Calculated properties

We ran r2SCAN meta-GGA on the ZnHgSeTe (112̄0) surface (P3m1, trigonal) (6.4 Å film) and found that its surface energy is 0.17 J/m2. When a (110) slab of Sc₄O (scandium oxide) (Cmce, orthorhombic) (11.2 Å film) is calculated with GGA-PBEsol, the surface energy is 1.62 J/m2.